{"compound": "AgIn3S8Sn2", "space_group": "R3m", "method": "optB88-vdW", "density of electronic states g(E) within roughly 0.4 eV on either side of the Fermi level [states/eV per atom]": 0.101}